Calculated properties

At the LDA level, TiAl3N4 (P-43m) (at 4 GPa) shows a density of states within about 0.2 eV of the Fermi level of 0.459 states/eV per atom.